Computed values

Within r2SCAN, Dy3CoO6 (space group Cmc21) is found to have a mean atomic volume of 13 Å³ per atom. Within r2SCAN, CuGa2AsS2 (space group I-4m2) is found to have an electronic contribution to the dielectric constant from r2SCAN of 9.42. Within r2SCAN+rVV10, the (11-20) surface of SrBeSbH (space group #156) is found to have an ionization potential (IP) of 4.4 eV. The (101) surface of LaAsTe (space group Pnma) was studied in r2SCAN+rVV10, where its IE (semilocal DFT) equals 4.09 eV and its electron affinity Eea calculated with a semilocal XC functional equals 3.86 eV.